First-principles data

We ran r2SCAN on the neutral Vac$_{\mathrm{Ga}}$ defect in CCo$_{2}$CrGa (P4/mmm, #123) (30-atom supercell, referenced to the pure elements) (remark: doubtful) and found that its energy of formation is 1.7 eV. When a (0 1 0)-oriented imiterite Ag$_{2}$HgS$_{2}$ surface (t$_{film}$ = 11.8 Å) is calculated with HSE06, the ionisation energy is 6.0 eV. We ran rSCAN on B3P2As (Pmm2) and found that its computed largest energy gap near the Fermi level is 1.296 eV and its computed energy of the lowest unoccupied state relative to the highest occupied state is 1.296 eV. When Ga$_{2}$Rh$_{2}$Sr (P4/nmm, #129) is calculated with r2SCAN, the D(E) averaged from about 0.2 eV below to about 0.2 eV above E$_{F}$ is 0.402 states/eV per atom. We ran r2SCAN on the S$_{\mathrm{Te}}$ defect (site 5 of 7) in Cd$_{5}$MgTe$_{7}$Zn (R3m, #160) (site fraction 1/21) and found that its substitutional energy is -0.5 eV. We ran TASK on ordered Mg$_{0.4}$Cd$_{0.6}$Se$_{0.2}$Te$_{0.8}$ (R3m, #160) and found that its direction-averaged hole mass m$_{h}$ (harmonic mean) is 0.413 m0. When a (1 1 0)-oriented AuNiPd$_{2}$ surface (P4/mmm, #123) (t$_{film}$ = 5.9 Å) is calculated with r2SCAN, the magnetic moment per atom is 0.4 μ_B/atom. We ran HSE06 on As$_{4}$Cd (P2$_{1}$/c, #14) and found that its D(E) averaged from about 0.4 eV below to about 0.4 eV above E$_{F}$ is 0.029 states/eV per atom. When NiRuSb$_{2}$Ti$_{2}$ (I$\bar{4}$2d, #122) is calculated with PBEsol, the compression modulus is 151 GPa. We ran MS0 on a (0 0 1)-oriented BaS$_{3}$Sn surface (Pnma, #62) (t$_{film}$ = 7.3 Å) and found that its ionisation energy is 4.8 eV. We ran PBEsol on Y substituting for Sc (next to 4 Ga, 3 Pd and 1 Rh) in Sc4RhPdGa2 (R-3m) (1 in 16) and found that its substitutional energy is 0.3 eV. When a (1 1 0)-oriented LaPdRuY surface (F$\bar{4}$3m, #216) (t$_{film}$ = 9.9 Å) is calculated with PBEsol, the E$_{vac}$ − E$_{F}$ is 3.3 eV. When GdOSn (P4/nmm, #129) is calculated with r2SCAN, the spin polarization P close to the Fermi level is 7.02 % and the max. atomic spin moment m$_{s}$ is 6.757 Bohr magnetons. We ran HSEsol on Ba2ZnSeO6 (Fm-3m) and found that its volume per atom is 12 Å³/atom. When the neutral Vac$_{\mathrm{Se}}$ defect (next to 3 Cu and 1 Mn) in Cu$_{6}$MnSe$_{8}$W (P$\bar{4}$m2, #115) (supercell size: 32 atoms) is calculated with r2SCAN+rVV10, the computed energy of the lowest unoccupied state relative to the highest occupied state is 0.000 eV. We ran vdW-DF3-opt2 on AlBNSb (P3m1, #156) and found that its D(E) averaged from about 0.4 eV below to about 0.4 eV above E$_{F}$ is 0.118 states/eV per atom.